When tetragonal barium diuranate [I4<sub>1</sub>/amd] is calculated with r2SCAN+U, the magnetic moment is 0.00 μ_B/atom. We ran r2SCAN meta-GGA on monoclinic KCl<sub>7</sub> [P2<sub>1</sub>/m] and found that its magnetic moment is 0.00 μ_B/atom. When orthorhombic copper(I) sulfide [Cmcm] is calculated with r2SCAN meta-GGA, the magnetic moment is 0.00 μ_B/atom. We ran r2SCAN meta-GGA on EuIr2P2 [P3221] and found that its magnetic moment is 0.00 μ_B/atom. When Fe4O(BO3)3 [P3] is calculated with r2SCAN+U, the magnetic moment is 0.06 μ_B/atom. When LuCuGeSe4 [Imma] is calculated with r2SCAN+rVV10, the magnetic moment is 0.00 μ_B/atom. When Th(PO4)F [P21/c] is calculated with r2SCAN meta-GGA, the magnetic moment is 0.00 μ_B/atom. When orthorhombic MoCrZnS<sub>4</sub> [Imm2] is calculated with r2SCAN meta-GGA, the magnetic moment is 0.00 μ_B/atom. We ran r2SCAN meta-GGA on monoclinic MoCrSrO<sub>7</sub> [C2/m] and found that its magnetic moment is 0.00 μ_B/atom. We ran r2SCAN meta-GGA on ZrGe [Pnma] and found that its magnetic moment is 0.00 μ_B/atom. We ran r2SCAN0 on trigonal LuCaNaF<sub>6</sub> [P3] and found that its magnetic moment is 0.00 μ_B/atom. We ran DFT (PBE) on orthorhombic ZnI<sub>3</sub>Br [Fddd] and found that its magnetic moment is 0.00 μ_B/atom. We ran DFT (PBEsol) on tetragonal Th<sub>3</sub>Li<sub>2</sub>Sb<sub>2</sub>O<sub>4</sub> [I4/mmm] and found that its magnetic moment is 0.00 μ_B/atom. We ran r2SCAN+rVV10 on orthorhombic Cr<sub>2</sub>Te<sub>2</sub>I [Pnma] and found that its magnetic moment is 1.40 μ_B/atom. When rhombohedral RbZn<sub>2</sub>BO<sub>3</sub>Cl<sub>2</sub> [R32] is calculated with r2SCAN meta-GGA, the magnetic moment is 0.00 μ_B/atom. We ran r2SCANh on monoclinic TaAlCaO<sub>5</sub> [C2/c] and found that its magnetic moment is 0.00 μ_B/atom.